DFT results

formula  symmetry  case  theory  remark  result
ZrSi2-type hafnium disilicide  -  (010) biaxial strain, ε = +1%  DFT-PBEsol  -  softest optical mode frequency at q = 0 (negative if unstable) 111.0 1/cm
Al3B3As4Sb2  P3m1  +0.75% biaxial strain in the (0001) plane  SevenNet-l3i5+D3(BJ) (machine-learned potential)  -  softest optical mode frequency at q = 0 (negative if unstable) 33.97 1/cm
Sr$_6$ZrSe$_8$  Fm$\bar{3}$m  -  DFT-r2SCAN  -  softest optical mode frequency at q = 0 (negative if unstable) 60.83 1/cm; lattice thermal conductivity at 300 K, averaged over x, y and z 3.294 W/m·K; Tr(κ$_L$)/3 at 300 K with zero isotopic mass variance 3.349 W/m·K
BePbSn$_2$Te$_4$  P2/m  -  PET-OMAD-S (machine-learned potential)  -  softest optical mode frequency at q = 0 (negative if unstable) -164.1 1/cm
Ge$_5$SSe$_2$Te$_2$  R3m  (0001) biaxial strain, ε = -1%  PET-OMat-S (machine-learned potential)  -  softest optical mode frequency at q = 0 (negative if unstable) 34.62 1/cm
Li$_2$Hg$_2$PSb  R3m  -  SevenNet-0 (machine-learned potential)  doubtful: it relaxed to a cell whose proportions differ from the given one's by over 8%  softest optical mode frequency at q = 0 (negative if unstable) 29.81 1/cm
Au3Sn6BiSb2  C2/m  +1.5% uniaxial strain along [001]  DFT-r2SCAN  -  softest optical mode frequency at q = 0 (negative if unstable) 40.34 1/cm
MgRh$_5$  P$\bar{6}$2m  (0001) biaxial strain, ε = +1%  DFT-PBEsol  -  softest optical mode frequency at q = 0 (negative if unstable) 133.3 1/cm
AgNi$_2$InSb  P3m1  -  PET-OMat-S (machine-learned potential)  -  softest optical mode frequency at q = 0 (negative if unstable) 81.84 1/cm
Ba$_2$ZrTiO$_6$  Fm$\bar{3}$m  +1.5% [111] uniaxial strain, lateral dimensions fixed  DFT-r2SCAN  -  softest optical mode frequency at q = 0 (negative if unstable) 70.60 1/cm; mean clamped-ion dielectric constant 5.137; long-wavelength refractive index n$_∞$ averaged over polarisation directions 2.267; birefringence n$_∥$ − n$_⊥$ relative to the optic axis 0.009
TlSiS$_3$  P$\bar{3}$1m  (0001) biaxial strain, ε = +1%  vdW-DF3-opt1  -  softest optical mode frequency at q = 0 (negative if unstable) 24.95 1/cm
manganese ditelluride  P$\bar{3}$m1  -  BEEF-vdW  -  softest optical mode frequency at q = 0 (negative if unstable) 83.62 1/cm
In$_4$AlN$_4$As  Imm2  -  SevenNet-l3i5 (machine-learned potential)  -  softest optical mode frequency at q = 0 (negative if unstable) 60.07 1/cm
Pb$_4$SSe$_2$Te  P2/m  -  PET-MAD-S 1.6 (machine-learned potential)  -  softest optical mode frequency at q = 0 (negative if unstable) -51.46 1/cm
HfLiZn  P$\bar{6}$m2  -  PET-OMat-S (machine-learned potential)  -  softest optical mode frequency at q = 0 (negative if unstable) 87.57 1/cm
HfNiCuIn  F$\bar{4}$3m  -  HSEsol  -  softest optical mode frequency at q = 0 (negative if unstable) 135.2 1/cm
molybdenum dinitride  P$\bar{6}$m2  -3% (0001) biaxial strain, out-of-plane dimension fixed  DFT-r2SCAN  -  softest optical mode frequency at q = 0 (negative if unstable) 612.7 1/cm
Ba$_3$PbSn$_2$O$_9$  P$\bar{3}$m1  -  DFT-HSE06  -  softest optical mode frequency at q = 0 (negative if unstable) 76.56 1/cm
Ti2Pt2Ni2InAl  P-4m2  +0.5% uniaxial strain along [001]  DFT-PBEsol  -  softest optical mode frequency at q = 0 (negative if unstable) 66.37 1/cm
Ba$_2$Y$_2$O$_5$  C2/m  -  BEEF-vdW  -  softest optical mode frequency at q = 0 (negative if unstable) 79.50 1/cm
Ga$_5$N$_2$P$_2$As  R3m  in the Al$_5$N$_2$P$_2$As lattice  DFT-r2SCAN  -  softest optical mode frequency at q = 0 (negative if unstable) 53.20 1/cm
PtAu4  I4/m  -0.75% biaxial strain in the (100) plane  PET-OMAD-S (machine-learned potential)  -  softest optical mode frequency at q = 0 (negative if unstable) 82.78 1/cm
AlInSbBi  Pmm2  -1.6% biaxial strain in the (010) plane  DFT-PBEsol  -  softest optical mode frequency at q = 0 (negative if unstable) 29.35 1/cm
HfTi2C2  R-3m  -  PET-MAD-S 1.6 (machine-learned potential)  -  softest optical mode frequency at q = 0 (negative if unstable) 177.7 1/cm